Computed values

r2SCAN on r2SCAN+rVV10 geometries gives a Si atom (in ClHSi; bonded to H and Cl, and to 2 O of the surface) of the adsorbed product of the step O-H* + O-SiHCl2* → (O)2SiHCl* + HCl (earlier: SiHCl3 binds at O-H and loses Cl as HCl) on hydroxylated α-Al2O3(0001), with 15.3 bridging OH per nm² (coverage 0.73 per nm²) (remark: the product may have lower forms) an adsorbate's gain of Bader electrons with the core hole (which overstates the charge transfer) of 0.53.